Q: What does rev-vdW-DF2 give for CCHCHCHC adsorbed on Ir(111)?
A: The shortest bond from adsorbate C to surface Ir is 1.99 Å, the longest C-C bond length within the adsorbate is 1.42 Å and the C-H bond length within the adsorbate is 1.09 Å.